Calculated properties

niobium(IV) carbide, (001)-oriented film, thickness ≈ 9 Å, Hf substituted for the outermost Nb; DFT (PBE); WF 3.50 eV
intermetallic MoAl2(010) in Cmmm, orthorhombic, film thickness 18.2 Å; PW91; WF 4.40 eV
β-tungsten disilicide(0001), film thickness 8.9 Å; DFT (PBE); WF 4.27 eV; vs measured: WSi2 (I4/mmm): work function = 4.62 eV
NaBi in P4/mmm, (101) surface, 8.5 Å film; LDA+SOC; WF 3.64 eV
intermetallic CoAl4(001) in I4/m, tetragonal, film thickness 5.7 Å; DFT (LDA); WF 4.64 eV
BPC2, (110)-oriented film, film thickness ca. 11 Å, Miller indices {112} in the underlying tetragonal lattice, Al substitution at the outermost B positions; DFT (PBEsol); WF 4.64 eV
barium monosilicide, (001)-oriented film, thickness ≈ 10 Å, Sr substituted for the outermost Ba; DFT (PBE); WF 2.99 eV
LaNiBN(001) in P4/nmm, tetragonal, film thickness 7.5 Å; DFT (PBE); WF 2.13 eV
barium pernitride(010) in C2/c, monoclinic, film thickness 6.5 Å; DFT (PBEsol); WF 1.97 eV
vanadium dioxide, (100)-oriented film, thickness ≈ 9 Å, S substituted for the outermost O; DFT (PBE); WF 5.89 eV
silver monoxide, (101)-oriented film, thickness ≈ 8 Å; PBE+D3(BJ); WF 5.65 eV
K2NiAs2 (potassium nickel arsenide) in Cmcm, orthorhombic, (100) facet, film thickness 12.8 Å; DFT (LDA); WF 2.81 eV
intermetallic NbRu3Al2(010) in Cmmm, orthorhombic, film thickness 6.4 Å; DFT (PBE); WF 4.69 eV
lanthanum aluminum germanide(110) in I4_1md, tetragonal, film thickness 7.6 Å; DFT (r2SCAN); WF 3.59 eV
TiH2, (101) film, about 8 Å thick, with Cl for the outermost H; DFT (r2SCAN); WF 3.90 eV
EuGe2-type barium disilicide(11-20), film thickness 8.2 Å; DFT (r2SCAN); WF 3.08 eV
Sn4S4Te3Se in P3m1, sheet, 1 layer; PBEsol+D3 (remark: doubtful); WF 4.96 eV
fluorite-type Al2Cu in Fm-3m, (110) surface, 8.2 Å film; PBE+D3; WF 4.54 eV
Sr4Bi2O (strontium bismuth oxide) in I4/mmm, tetragonal, (100) facet, film thickness 12.6 Å; DFT (PBE); WF 2.93 eV
Ga2AlSb3 (gallium aluminum antimonide) in Imm2, orthorhombic, (010) facet, film thickness 6.5 Å; RPBE; WF 4.52 eV
TaNbSe8 in P422, (110) surface, 16.7 Å film; DFT (LDA); WF 4.16 eV
trigonal tellurium(10-11), film thickness 8.5 Å; DFT (PBE); WF 4.52 eV; vs measured: Te (hexagonal, P3121): work function = 4.95 eV
Li2PtSb (lithium platinum antimonide) in F-43m, cubic, (110) facet, film thickness 4.5 Å; DFT (r2SCAN); WF 3.66 eV
intermetallic AuIn(110) in P4/mmm, tetragonal, film thickness 10.7 Å; DFT (r2SCAN); WF 4.43 eV